First-principles data

| formula | symmetry | case | functional | work function [eV] |
|---|---|---|---|---|
| PdCoSi2(010) surface | P2_1/m, No. 11 | 4.9 Å film | PBE | 4.72 |